crystal & system & method & remark & result \\
\hline
gaseous Si(OH)(OtBu) & name: (tert-butoxo)(hydroxo)silicon & binary-encounter-Bethe (BEB) theory on G0W0 levels//ωB97X-D3(BJ) & not checked against measurements & Maxwellian electron-impact ionization rate coefficient at T_e = 2 eV 4e-16 m³/s; Maxwellian electron-impact ionization rate coefficient at T_e = 3 eV 3.4e-15 m³/s; Maxwellian electron-impact ionization rate coefficient at T_e = 5 eV 2.3e-14 m³/s; Maxwellian electron-impact ionization rate coefficient at T_e = 10 eV 1.2e-13 m³/s \\
gaseous Ru(OH)3 & name: trihydroxoruthenium & binary-encounter-Bethe (BEB) theory on Hartree-Fock orbitals with an ωB97M-V threshold & not checked against measurements & Maxwellian electron-impact ionization rate coefficient at T_e = 2 eV 2e-16 m³/s; Maxwellian electron-impact ionization rate coefficient at T_e = 3 eV 1.6e-15 m³/s; Maxwellian electron-impact ionization rate coefficient at T_e = 5 eV 1.1e-14 m³/s \\
gaseous InCl(OH) & name: chloro(hydroxo)indium & binary-encounter-Bethe (BEB) theory on G0W0 levels//ωB97X-D3(BJ) & not checked against measurements & Maxwellian electron-impact ionization rate coefficient at T_e = 2 eV 2.8e-16 m³/s; Maxwellian electron-impact ionization rate coefficient at T_e = 3 eV 2.2e-15 m³/s; Maxwellian electron-impact ionization rate coefficient at T_e = 5 eV 1.4e-14 m³/s; Maxwellian electron-impact ionization rate coefficient at T_e = 10 eV 7e-14 m³/s \\
gaseous Si(allyl)Me3 & name: (allyl)trimethylsilane & binary-encounter-Bethe (BEB) theory on G0W0 levels//ωB97X-D3(BJ) & not checked against measurements & Maxwellian electron-impact ionization rate coefficient at T_e = 2 eV 5e-16 m³/s; Maxwellian electron-impact ionization rate coefficient at T_e = 3 eV 4.2e-15 m³/s; Maxwellian electron-impact ionization rate coefficient at T_e = 5 eV 2.9e-14 m³/s; Maxwellian electron-impact ionization rate coefficient at T_e = 10 eV 1.5e-13 m³/s \\